{"compound": "2H-tungsten diselenide", "space_group": "P6₃/mmc", "system": "(0001) biaxial strain, ε∥ = +4.5%, ε⊥ = 0", "method": "PBE+D3(BJ)", "mean distance to the nearest neighbour [Å]": 2.568, "shortest distance from Se to its first shell of neighbours [Å]": 2.568, "longest distance from Se to its first shell of neighbours [Å]": 2.568}
{"compound": "gold(I) iodide", "space_group": "P4₂/ncm", "system": "(001) biaxial strain, ε∥ = +4.5%, ε⊥ = 0", "method": "PBE+D3(BJ)", "mean distance to the nearest neighbour [Å]": 2.623, "shortest distance from Au to its first shell of neighbours [Å]": 2.623, "longest distance from Au to its first shell of neighbours [Å]": 2.623}
{"compound": "InAlSb₂", "space_group": "P3m1", "system": "applied [112̄0]–[0001] shear of +5.4%", "method": "PBEsol", "mean distance to the nearest neighbour [Å]": 2.705, "shortest distance from Al to its first shell of neighbours [Å]": 2.676, "longest distance from Al to its first shell of neighbours [Å]": 2.725}
{"compound": "Ni₅B", "space_group": "I4/mmm", "system": "fixed Pd₅B cell", "method": "PBE", "mean distance to the nearest neighbour [Å]": 2.213, "mean distance from the Ni site to its first shell of neighbours [Å]": 2.550}
{"compound": "CoPt₇Ni₆", "space_group": "C2/m", "system": "uniaxially strained by +1.5% along [001], zero transverse strain", "method": "LDA", "mean distance to the nearest neighbour [Å]": 2.581, "shortest distance from Ni to its first shell of neighbours [Å]": 2.575, "longest distance from Ni to its first shell of neighbours [Å]": 2.696}
{"compound": "Mn₃Se₂", "space_group": "P4mm", "system": "applied [100]–[001] shear of +6.75%", "method": "PBEsol", "mean distance to the nearest neighbour [Å]": 2.385, "shortest distance from Mn to its first shell of neighbours [Å]": 2.351, "longest distance from Mn to its first shell of neighbours [Å]": 2.630}
{"compound": "MnGeO₄", "space_group": "Cmmm", "system": "(001) biaxial strain, ε∥ = +2%, ε⊥ = 0", "method": "PBE", "mean distance to the nearest neighbour [Å]": 1.901, "shortest distance from Ge to its first shell of neighbours [Å]": 1.901, "longest distance from Ge to its first shell of neighbours [Å]": 2.003}
{"compound": "Ge₃Si", "space_group": "P3m1", "system": "uniaxially strained by -1.5% along [0001], zero transverse strain", "method": "PBEsol", "mean distance to the nearest neighbour [Å]": 2.400, "shortest distance from Si to its first shell of neighbours [Å]": 2.387, "longest distance from Si to its first shell of neighbours [Å]": 2.402}
{"compound": "Si₂GeSn", "space_group": "Pmm2", "system": "uniaxially strained by +3% along [001], zero transverse strain", "method": "PBEsol", "mean distance to the nearest neighbour [Å]": 2.472, "shortest distance from Sn to its first shell of neighbours [Å]": 2.592, "longest distance from Sn to its first shell of neighbours [Å]": 2.624}
{"compound": "Pt₂GeSi", "space_group": "Pmc2₁", "system": "applied [100]–[001] shear of +1.5%", "method": "PBE", "mean distance to the nearest neighbour [Å]": 2.448, "shortest distance from Si to its first shell of neighbours [Å]": 2.406, "longest distance from Si to its first shell of neighbours [Å]": 3.006}
{"compound": "SnSi3", "space_group": "Fmm2", "system": "+1.8% shear strain between [100] and [001]", "method": "PBEsol", "mean distance to the nearest neighbour [Å]": 2.413, "shortest distance from Sn to its first shell of neighbours [Å]": 2.542, "longest distance from Sn to its first shell of neighbours [Å]": 2.619}
{"compound": "GeBi₂Te₄", "system": "two-dimensional crystal, +2% uniaxial strain along the shortest lattice vector", "method": "PBEsol", "mean distance to the nearest neighbour [Å]": 2.998, "height between the outermost atoms [Å]": 10.85, "shortest distance from Te to its first shell of neighbours [Å]": 2.964, "longest distance from Te to its first shell of neighbours [Å]": 3.240, "transverse strain in the plane [%]": -0.462}
{"compound": "K₂AuBi", "space_group": "F4̄3m", "system": "fixed Hg₂AuBi cell", "method": "r²SCAN", "mean distance to the nearest neighbour [Å]": 3.151, "mean distance from the K site to its 8 nearest neighbours [Å]": 3.151}
{"compound": "VNbCN", "space_group": "R3m", "system": "fixed TaNbCN cell", "method": "PBEsol", "mean distance to the nearest neighbour [Å]": 2.157, "mean distance from the V site to its 6 nearest neighbours [Å]": 2.196}
{"compound": "Li6MgCl8", "space_group": "Fm-3m", "system": "-2.25% biaxial strain in the (110) plane, other dimensions held", "method": "LDA", "mean distance to the nearest neighbour [Å]": 2.438, "shortest distance from Mg to its first shell of neighbours [Å]": 2.432, "longest distance from Mg to its first shell of neighbours [Å]": 2.439}
{"compound": "Bi₂CrIrO₆", "space_group": "P4mm", "system": "fixed Bi₂CrCoO₆ cell", "method": "PBEsol", "mean distance to the nearest neighbour [Å]": 2.014, "mean distance from the Ir site to its 6 nearest neighbours [Å]": 1.965}
{"compound": "vacancy-ordered double perovskite cesium hexabromostannate", "space_group": "Fm3̄m", "system": "fixed Cs₂SnCl₆ cell", "method": "PBE", "mean distance to the nearest neighbour [Å]": 2.897, "mean distance from the Br site to its first shell of neighbours [Å]": 2.640}
{"compound": "LuGa₂AlO₆", "space_group": "Cm", "system": "fixed ScGa₂AlO₆ cell", "method": "PBEsol", "mean distance to the nearest neighbour [Å]": 1.897, "mean distance from the Lu site to its 6 nearest neighbours [Å]": 2.135}
{"compound": "RbTlTe₂", "space_group": "P6₃/mmc", "system": "fixed RbBiTe₂ cell", "method": "PBEsol", "mean distance to the nearest neighbour [Å]": 3.245, "mean distance from the Tl site to its 6 nearest neighbours [Å]": 3.102}
{"compound": "FePtB₂", "space_group": "Amm2", "system": "fixed FeNiB₂ cell", "method": "PBE", "mean distance to the nearest neighbour [Å]": 1.928, "mean distance from the Pt site to its 7 nearest neighbours [Å]": 2.165}
{"compound": "RuCu₃", "space_group": "P4/mmm", "system": "applied [110]–[001] shear of +4.5%", "method": "PBEsol", "mean distance to the nearest neighbour [Å]": 2.484, "shortest distance from Cu to its first shell of neighbours [Å]": 2.468, "longest distance from Cu to its first shell of neighbours [Å]": 2.692}
{"compound": "Ba₂ZrVS₆", "space_group": "P3̄m1", "system": "fixed Sr₂ZrVS₆ cell", "method": "PBE", "mean distance to the nearest neighbour [Å]": 2.602, "mean distance from the Ba site to its 9 nearest neighbours [Å]": 3.344}
{"compound": "YHg", "space_group": "Pm-3m", "system": "+2% biaxial strain in the (001) plane, other dimensions held", "method": "r²SCAN", "mean distance to the nearest neighbour [Å]": 3.253, "shortest distance from Y to its first shell of neighbours [Å]": 3.253, "longest distance from Y to its first shell of neighbours [Å]": 3.253}
{"compound": "In₂CoNiBi₂", "space_group": "R3m", "system": "uniaxially strained by +2.25% along [0001], zero transverse strain", "method": "PBEsol", "mean distance to the nearest neighbour [Å]": 2.685, "shortest distance from Ni to its first shell of neighbours [Å]": 2.680, "longest distance from Ni to its first shell of neighbours [Å]": 3.033}
{"compound": "zincblende zinc selenide", "space_group": "F4̄3m", "system": "(001) biaxial strain, ε∥ = +3.6%, ε⊥ = 0", "method": "PBEsol", "mean distance to the nearest neighbour [Å]": 2.500, "shortest distance from Se to its first shell of neighbours [Å]": 2.500, "longest distance from Se to its first shell of neighbours [Å]": 2.500}
{"compound": "Ti₅C₂N₃", "space_group": "R3̄m", "system": "(0001) biaxial strain, ε∥ = +2%, ε⊥ = 0", "method": "PBEsol", "mean distance to the nearest neighbour [Å]": 2.135, "shortest distance from Ti to its first shell of neighbours [Å]": 2.127, "longest distance from Ti to its first shell of neighbours [Å]": 2.176}
{"compound": "Cu2CoAl", "space_group": "P-3m1", "system": "+1.5% uniaxial strain along [0001], other dimensions held", "method": "PBE", "mean distance to the nearest neighbour [Å]": 2.598, "shortest distance from Co to its first shell of neighbours [Å]": 2.587, "longest distance from Co to its first shell of neighbours [Å]": 2.630}
{"compound": "Mg₂ZrTiS₆", "space_group": "R3", "system": "uniaxially strained by -3% along [112̄0], zero transverse strain", "method": "PBE", "mean distance to the nearest neighbour [Å]": 2.451, "shortest distance from Ti to its first shell of neighbours [Å]": 2.374, "longest distance from Ti to its first shell of neighbours [Å]": 2.498}
{"compound": "K₃NaCr₂O₈", "space_group": "P3̄m1", "system": "uniaxially strained by +3% along [0001], zero transverse strain", "method": "PBEsol", "mean distance to the nearest neighbour [Å]": 1.932, "shortest distance from K to its first shell of neighbours [Å]": 2.639, "longest distance from K to its first shell of neighbours [Å]": 2.946}
{"compound": "CoNiSi₂", "space_group": "Pmc2₁", "system": "(010) biaxial strain, ε∥ = +3%, ε⊥ = 0", "method": "PBE", "mean distance to the nearest neighbour [Å]": 2.315, "shortest distance from Si to its first shell of neighbours [Å]": 2.300, "longest distance from Si to its first shell of neighbours [Å]": 2.702}
{"compound": "In₄Al₂Sb₂PN₃", "space_group": "Pm", "system": "fixed Ga₄Al₂Sb₂PN₃ cell", "method": "PBEsol", "mean distance to the nearest neighbour [Å]": 2.174, "mean distance from the In site to its first shell of neighbours [Å]": 2.370}
{"compound": "Ga2AsCl", "space_group": "Pmn21", "system": "+2.25% shear strain between [001] and [010]", "method": "PBEsol", "mean distance to the nearest neighbour [Å]": 2.422, "shortest distance from Ga to its first shell of neighbours [Å]": 2.362, "longest distance from Ga to its first shell of neighbours [Å]": 2.854}